| crystal | symmetry | method | result |
|---|---|---|---|
| MoYN3 | P2_1/m | r²SCAN with spin–orbit coupling | spin-splitting energy ΔE (VB) 0.00 meV; valence-band linear Rashba/Dresselhaus spin-splitting coefficient 0.00 eV Å; spin-orbit-induced spin splitting in the conduction band 0.00 meV; k-linear conduction-band spin-splitting coefficient 0.00 eV Å |
| Li2BaGeSeS3 | Cm | r²SCAN with spin–orbit coupling | spin-splitting energy ΔE (VB) 0.00 meV; valence-band linear Rashba/Dresselhaus spin-splitting coefficient 0.13 eV Å; spin-orbit-induced spin splitting in the conduction band 0.00 meV |
| SrCaO4 | C2 | r²SCAN with spin–orbit coupling | spin-splitting energy ΔE (VB) 0.00 meV; spin-orbit-induced spin splitting in the conduction band 1 meV |
| Na2AuNpO6 | C2/m | r²SCAN with spin–orbit coupling | spin-splitting energy ΔE (VB) 0.00 meV; valence-band linear Rashba/Dresselhaus spin-splitting coefficient 0.00 eV Å; spin-orbit-induced spin splitting in the conduction band 0.00 meV; k-linear conduction-band spin-splitting coefficient 0.00 eV Å |